DFT results

Compound, Symmetry, System, Functional, E_vac − EF [eV]
Fe2RuPd, Fm-3m, (331) surface, r²SCAN, 4.56
Fe₆Mn₂Ta, "R3̄, rhombohedral", (31̄2̄1) face, r²SCAN, 3.90